Simulation summary

* monoclinic HfO2 [P21/c], Nb on Hf's site next to Sn on Hf's site, charge -2, spin 1/2, about C1 symmetry: r2SCAN on HSE06 geometries net spin magnetization summed over all Hf sites 0.06 electrons, net spin magnetization summed over all Nb sites 0.74 electrons, net spin magnetization summed over all O sites 0.20 electrons, net spin magnetization summed over all Sn sites -0.01 electrons